Simulation summary

Compound	Space group	Method	States at the Fermi level [per eV per atom]
As3CaPd4	P4/mmm	r2SCAN	0.45
BiIrSc	F-43m	r2SCAN	0.80
ordered Ta0.5Nb0.5Pd3	Pmm2	r2SCAN	0.51
ordered Hf0.5Zr0.5Ge	R-3m	r2SCAN	0.21
Ir5MoZr6	Cmmm	r2SCAN	0.55
CaSc2Pd4Zn	R-3m	r2SCAN	0.51
Cu3AsO4	P-43m	r2SCAN	0.27
La6CoPdPt2	R3	r2SCAN	0.72
Sc2CBi	R-3m	r2SCAN	0.28
AmCsCuS3	Cmcm	r²SCAN+rVV10	0.41
La2NiPd	P21/m	r2SCAN	0.75
La2CoGaSb	P4/mmm	r²SCAN+rVV10	0.42
AlMn2V	P4/mmm	r2SCAN	0.26
La6Mg3N	R-3m	r2SCAN	0.88
CaInLa	P63/mmc	r2SCAN	0.15
Ag6P5Sr2	I4/mmm	r2SCAN	0.19